| compound | space group | method | result |
|---|---|---|---|
| černýite (copper cadmium tin sulfide) | - | r²SCAN | DOS effective mass m_d* of the conduction band 0.087 m_e; conduction-band effective DOS at 300 K 6.4e+17 cm⁻³; energy offset of the second conduction band from the first 1.90 eV; valence-band hole effective mass 0.90 m_e; density-of-states mass m_d* for holes 1.7 m_e; effective DOS N_v (T = 300 K) 5.8e+19 cm⁻³ |
| Sc4RhCu2In | R-3m, rhombohedral | r²SCAN | C_abs/V of a small sphere in water (400–700 nm) 20 μm²/μm³; C_abs/V of a small sphere in water (700–1350 nm) 8.2 μm²/μm³ |
| Hf3Ni2CuZn3 | P-62m, hexagonal | r²SCAN | N(E_F) 0.63 per eV per atom |
| magnesium zirconate | R-3, rhombohedral | r²SCAN | mean Bader charge on magnesium atoms 1.77 e; mean Bader charge on zirconium atoms 2.61 e; mean Bader charge on oxygen atoms -1.46 e |
| Nb5Cr4Al | P4/mmm, tetragonal | r²SCAN | magnetic moment 0.00 μB per atom |
| SrIr6Ge3Si | P-6m2, hexagonal | r²SCAN | unscreened plasma frequency 3.44 eV; Fermi-surface rms average of v_F 4.91 ×10⁵ m/s; product of resistivity and mean free path 21.4 ×10⁻¹⁶ Ω m²; lowest Drude plasma frequency 3.43 eV; max. plasma freq. 3.44 eV; resistivity × MFP along the best axis 21.1 ×10⁻¹⁶ Ω m² |
| Sc6SbP2Se3 | C2/m | r²SCAN | Re(ε) at 633 nm 5.1; ε_2 at 633 nm 7.0 |
| LaAu2Al | R-3m, rhombohedral | r²SCAN | N(E_F) 0.70 per eV per atom |